GGA-PBEsol run on Hf2NbMoC4 (space group R3m), (11-20) surface, 8.0 Å film finished: E_surf = 3.3 J/m2
r²SCAN+SOC run on cubic Cs₂BiF₆ (space group Fm3̄m), (111) face, 5.4 Å film (remark: doubtful: it includes the strain energy of another functional's geometry) finished: E_surf = 0.1 J/m2
r²SCAN run on tetragonal GdFe₂B₂ (space group I4/mmm), (100) face, 3.6 Å film finished: E_surf = 2.0 J/m2
HSE12s run on B35 iron monogermanide, (101̄1) face, 10.6 Å film (remark: doubtful: it includes the strain energy of another functional's geometry) finished: E_surf = 1.8 J/m2
AM05 run on monoclinic AgZnGaTe₃ (space group Cm), (010) face, 4.3 Å film (remark: doubtful: it includes the strain energy of another functional's geometry) finished: E_surf = 0.2 J/m2
SevenNet-l3i5 (machine-learned potential) run on InAl2Sb3 (space group C2), (100) surface, 13.3 Å film finished: E_surf = 0.4 J/m2
GGA-PBEsol run on HgZnSSe (space group Pm), (010) surface, 14.1 Å film finished: E_surf = 0.2 J/m2
HSE run on tetragonal V₂MoO₆ (space group P4₂/mnm), (100) face, 9.3 Å film (remark: doubtful: it includes the strain energy of another functional's geometry) finished: E_surf = -0.6 J/m2
GGA-PBEsol run on YAgSe2 (space group P-3m1), (11-20) surface, 16.1 Å film finished: E_surf = 0.7 J/m2
HSE run on Cd5SeTe4 (space group Imm2), (010) surface, 11.3 Å film finished: E_surf = 0.3 J/m2
SevenNet-0 (machine-learned potential) run on hexagonal LiBaBi (space group P6₃/mmc), (112̄0) face, 5.0 Å film finished: E_surf = 0.4 J/m2
HSEsol run on tetragonal FeZn₂ (space group I4₁/amd), (001) face, 5.4 Å film (remark: doubtful: it includes the strain energy of another functional's geometry) finished: E_surf = 1.7 J/m2
GGA-PBEsol run on rhombohedral PtNi₂Si₃ (space group R3m), (112̄0) face, 7.4 Å film (remark: doubtful: the cells may differ in a second way, such as a distortion that only some of them made, so their differences needn't come from the stated change) finished: E_surf = 1.6 J/m2
GGA-PBEsol run on TiCo2Al3 (space group P4/mmm), (110) surface, 6.0 Å film finished: E_surf = 2.2 J/m2
GGA-PBEsol run on orthorhombic Mo₆Ag (space group Fmmm), (010) face, 6.6 Å film finished: E_surf = 2.8 J/m2
LDA run on Zn3Se2Te (space group P63mc), (10-10) surface, 3.5 Å film (remark: doubtful: it includes the strain energy of another functional's geometry) finished: E_surf = 0.5 J/m2
Stillinger-Weber (force field) run on trigonal CdZn₂Se₃ (space group P31m), (101̄0) face, 18.4 Å film finished: E_surf = 0.9 J/m2
GGA-PBEsol run on orthorhombic LaSc₂Ga₄ (space group Immm), (100) face, 6.1 Å film finished: E_surf = 1.4 J/m2
HSE03 run on rhombohedral MgZn₄S₃Te₂ (space group R3m), (112̄0) face, 6.0 Å film (remark: doubtful: it includes the strain energy of another functional's geometry) finished: E_surf = 0.2 J/m2
BEEF-vdW run on ZrPo (space group P63/mmc), (10-10) surface, 9.8 Å film (remark: doubtful: it includes the strain energy of another functional's geometry) finished: E_surf = 0.6 J/m2
GGA-PBEsol run on hexagonal ordered W₀.₂₅Mo₀.₇₅Ru (space group P6̄m2), (112̄0) face, 4.1 Å film finished: E_surf = 3.0 J/m2
r²SCAN+SOC run on tetragonal PtCu₂ (space group I4₁/amd), (001) face, 22.3 Å film finished: E_surf = 1.9 J/m2
PET-OMat-S (machine-learned potential) run on rhombohedral LaNiO₃, (112̄0) face, 10.8 Å film finished: E_surf = 1.0 J/m2
GAM run on monoclinic Ba₂Sr₈Mg (space group C2/m), (001) face, 8.7 Å film (remark: doubtful: it includes the strain energy of another functional's geometry) finished: E_surf = 0.6 J/m2
PET-OMat-S (machine-learned potential) run on monoclinic Zr₂IrZn (space group P2₁/m), (010) face, 8.6 Å film finished: E_surf = 1.7 J/m2
r²SCAN run on tetragonal Ba₅Mg (space group P4/mmm), (110) face, 12.3 Å film finished: E_surf = 0.3 J/m2
PET-OMat-S (machine-learned potential) run on hexagonal MgScPt (space group P6̄2m), (101̄0) face, 6.1 Å film finished: E_surf = 1.2 J/m2
PET-OMat-S (machine-learned potential) run on tetragonal Ti₃Ru₂Pt (space group P4/mmm), (110) face, 6.6 Å film finished: E_surf = 1.9 J/m2
EAM (force field) run on orthorhombic TiMo₃ (space group Immm), (010) face, 4.4 Å film finished: E_surf = 1.9 J/m2
EAM (force field) run on TaCu2 (space group P6/mmm), (11-20) surface, 6.3 Å film finished: E_surf = 1.7 J/m2
EAM (force field) run on tetragonal Au₃Ag₂ (space group P4/m), (110) face, 18.0 Å film finished: E_surf = 1.1 J/m2
HISS run on monoclinic cobalt digermanide (space group C2/m), (100) face, 10.8 Å film (remark: doubtful: it includes the strain energy of another functional's geometry) finished: E_surf = 1.2 J/m2